First-principles data

| Crystal | Space group | Functional | per-atom electron population of the occupied Cu(3d) states | Occupied Cu 3d band center relative to the valence band maximum [eV] | per-atom electron population of the occupied Cr(3d) states | Occupied Cr 3d band center relative to the valence band maximum [eV] | per-atom electron population of the occupied Ta(5d) states | per-atom electron population of the occupied S(3p) states |
|---|---|---|---|---|---|---|---|---|
| Cu2Cr3TaS8 | Pmna | r²SCAN | 9.7 | -2.17 | 4.7 | -2.63 | 3.5 | 4.7 |